Simulation summary

## hydroxylated bixbyite In2O3(111), with 3.4 bridging OH per nm², surface O atom (bonded to In, and to W of the adsorbate; 0.6 Å above the adsorbate-free surface's top heavy atom) beside the adsorbed product of the step O-H* + WF6 → O-WF5* + HF, coverage 0.56 per nm²
r2SCAN+rVV10 results
remark: the product may have lower forms
bond length O-In: 2.25 Å
bond length O-W (to the adsorbate): 1.75 Å

## surface reaction IrF$_{6}$_ads → IrF$_{5}$_ads + F_ads on Ir(211) with 3.7 × 10¹⁴ cm⁻² of preadsorbed Si, 1.09 nm² surface supercell
r2SCAN+rVV10//rev-vdW-DF2 results
remark: the same calculation in rev-vdW-DF2 missed its lab check on clean surfaces' barriers; it may split as it lands; further bonds break past the saddle
activation barrier from the adsorbed reactant: 0.02 eV

## AlI$_{4}$ adsorbed on Al/Cu-terminated θ-CuAl$_{2}$(101)
r2SCAN+rVV10//rev-vdW-DF2 results
remark: the same calculation in rev-vdW-DF2 missed its lab check
formation energy (against Al(s), HI(g) and H2(g)): -5.70 eV

## InAs (F-43m) with Pb replacing 1.56% of the In atoms (2.8×10²⁰ cm⁻³), neutral dopant repeated periodically, cell clamped at the dopant-free r2SCAN+rVV10 lattice, SO coupling ignored
LAK on r2SCAN geometries results
remark: not checked against measurements; dopant states pin the Fermi level, so the carrier count is an estimate
Fermi level above the conduction band edge (undoped host with as many electrons in rigid bands): 0.566 eV
density of states at the Fermi level (undoped host with as many electrons in rigid bands): 1.9e+20 per eV per cm³

## amorphous In-Zn-O with In:Zn = 5:1, O atom (bonded to 3 In; 3.85 Å from the defect) at interstitial H (charge +1; as a hydroxyl; nearest metals Zn at 2.5 Å, In at 2.6 Å, In at 2.7 Å, In at 2.9 Å and In at 3.1 Å)
HSE06 on r2SCAN geometries results
remark: such values missed their lab check; a learned potential made the glass
quadrupole coupling C_Q of ¹⁷O: 2.51 MHz

## anatase TiO$_{2}$ (space group #141), Ge replacing Ti, spin magnetic moments of 1 and 0 μB in charge states +1 and 0, respectively
r2SCAN results
remark: one charge would lose its carrier to a band; from an extrapolated curve; such values missed their lab check
relaxation energy (charge +1, from the geometry of charge 0): 0.56 eV
Huang Rhys factor (charge +1, from the geometry of charge 0): 13

## amorphous HfO2 on monolayer WSe2, W atom (bonded to 5 Se at 2.50 to 2.52 Å; 2.6 Å from the defect's centre; 3.1 Å into the monolayer WSe2 from the other interface) at a Se vacancy (charge -1; spin moment 1 μB; 1.6 Å into the monolayer WSe2 from the interface) in a stack
HSE06 on HSE06+D3(BJ) geometries results
remark: one small model of the interface
intrinsic-atomic-orbital (IAO) charge of W (ground state): 0.28 e

## wurtzite AlN(0001) capacitor with short-circuited Ni(001) electrodes, MFM stack with abrupt interfaces, single-domain FE of 8 cation layers, FCC nickel strained to the FE lattice, first layer at the contact with P directed away from the metal
r2SCAN+rVV10 results
remark: not checked against measurements; the electrode is strained by up to 5.8%
mean cation Bader charge in cation plane 1: 2.39 e
mean cation Bader charge in cation plane 2: 2.40 e
mean cation Bader charge in cation plane 3: 2.40 e
mean cation Bader charge in cation plane 4: 2.40 e
mean cation Bader charge in cation plane 5: 2.40 e
mean cation Bader charge in cation plane 6: 2.40 e

## Ge-H cleavage, GeH$_{2}$(GeH$_{3}$)-H cluster for Ge, OH⁻ with N(CH$_{3}$)$_{4}$⁺, aqueous, microsolvated by 3 additional H2O, c(preassociated etchant) = 1 mol/L, direct path without an adduct
ωB97M-V/SMD//B3LYP-D4 results
remark: this method missed its lab check; in ωB97M-V/SMD it lies below a neighboring minimum, so is no barrier from that side
Gibbs energy of the second transition state relative to the separated reactants (H transfer, 25 °C): 108.2 kJ/mol

## amorphous In-Zn oxide (In:Zn = 1:1), In atom (with a share of the trapped electrons; neighbours O at 2.08, 2.18 and 2.22 Å; nearest metal Zn at 2.97 Å; 5.04 Å from the defect) at an O vacancy holding one H (charge -1; as H on metal; the missing O was bonded to 1 In and 2 Zn; nearest metals Zn at 1.7 Å, Zn at 1.9 Å, In at 2.1 Å, Zn at 3.3 Å and Zn at 3.5 Å)
HSE06 on r2SCAN geometries results
remark: such values missed their lab check, which had only other elements; a learned potential made the glass; it may ionize in a larger cell; metals trap two of the electrons, and in HSE06 such forms are almost never as stable as charge +1; the sign means little, as η is near 1
quadrupole coupling C_Q of ¹¹⁵In: 292 MHz
field-gradient asymmetry η: 0.98

## pristine β-Ga$_{2}$O$_{3}$(010), O atom (bonded to Mo) of intact adsorbed MoO2Cl2, adsorption density 0.73 nm⁻²
PBEsol ΔSCF on r2SCAN+rVV10 geometries results
remark: its lab check passed, but had no case like this; the surface is metastable, as it has a lower form; at best metastable, as a reacted form is lower; less sure, as electrons probably drifted into a level that the hole pulls down
core-level O 1s binding energy (from the vacuum level of the adsorbate-free surface, calibrated to one measured line): 536.94 eV
core-level O 1s binding-energy shift (relative to the substrate's own line): 0.52 eV

## (101) face of alpha-cristobalite SiO$_{2}$ carrying 4.9 hydroxyls per square nanometre as single silanols, N atom (in ClH2NOV; bonded to 2 H and V; donating an H bond to O) of the adsorbed product of the step O-VOCl2* + NH3 → O-VOCl(NH2)* + HCl (earlier: VOCl3 binds at O-H and loses Cl as HCl), adsorption density 0.61 nm⁻²
HSE06 ΔSCF on r2SCAN+rVV10 geometries results
remark: its lab check passed, but had no case like this; the product may have lower forms
core-level N 1s binding energy (from the vacuum level of the adsorbate-free surface, calibrated to one measured line): 404.27 eV

## Be-Ge codoped zincblende GaN with 8.33% and 8.33% of the cations replaced, respectively, zero external stress, random alloy modelled by one Ga$_{40}$Be$_{4}$Ge$_{4}$N$_{48}$ SQS
LDA results
remark: not checked against measurements
energy relative to the wurtzite phase: -8.5 meV per formula unit

## zinc-blende AlAs (space group F-43m), Cr on Al's site, charge -1, 4 unpaired electrons, no free-carrier scattering, 1e20 defects/cm³
r2SCAN + T-matrix and Boltzmann transport results
remark: this method missed its lab check on dopants that give free carriers; leaves out scattering by the defect's spin or reorientation
lattice thermal conductivity at 300 K (with only the defect's mass change): 79.7 W/(m K)

## aqueous cleavage of the Si-O bond of SiF3-OAl(OH)3⁻ (a cluster model of a silicate of Al) by acid hydrolysis with H3O⁺, microsolvated by 3 extra waters, 1 mol/L etchant, associative route
ωB97M-V/C-PCM//B3LYP-D4 results
remark: this method missed its lab check; includes the metal's uptake of water; the metal may hold too few waters; forms with a further bridge, which can be much lower, were left out
Gibbs energy of the reactant complex relative to the separated reactants (25 °C): -30.9 kJ/mol
Gibbs energy of the first transition state relative to the separated reactants (Si-O forms and H transfer, 25 °C): 13.3 kJ/mol
Gibbs energy of the first intermediate relative to the separated reactants (adduct, 25 °C): -16.6 kJ/mol
Gibbs energy of the second transition state relative to the separated reactants (H transfer, 25 °C): 19.8 kJ/mol
Gibbs energy of the second intermediate relative to the separated reactants (adduct, 25 °C): -5.9 kJ/mol
Gibbs energy of the third transition state relative to the separated reactants (Si-O breaks, 25 °C): 11.6 kJ/mol

## near-interface Si dangling bond with three Si back-bonds at HfSiO$_{4}$/Si(001), 0.5 Å into the Si from interface 2, the lower (001) face of Si against HfSiO4, total charge 0, reaction: Si• + H2 → Si-H + H
r2SCAN results
remark: one path at one site in one model; an end point may not be fully relaxed; the same calculation in HSE06 missed its lab check
reaction energy from separated reactants to separated products: 1.20 eV